First-principles data

HfSe (#187) / Boltzmann transport at a constant relaxation time (r²SCAN's bands fitted to HSE06's, with spin-orbit coupling) / Seebeck coefficient with 10²⁰ holes per cm³ at 300 K from the bands alone 42 μV/K / ratio of the best axis's peak power factor with electrons at 300 K to the worst axis's at that doping 1.4 / complexity factor with 10²⁰ electrons per cm³ at 300 K 7.6 / complexity factor with 10²⁰ holes per cm³ at 300 K 2.5
SbS (#164) / Boltzmann transport at a constant relaxation time (r²SCAN's bands fitted to HSE06's, with spin-orbit coupling) / Seebeck coefficient with 10²⁰ holes per cm³ at 300 K from the bands alone 100 μV/K / ratio of the best axis's peak power factor with electrons at 300 K to the worst axis's at that doping 1000 / complexity factor with 10²⁰ electrons per cm³ at 300 K 1.0 / complexity factor with 10²⁰ holes per cm³ at 300 K 2.1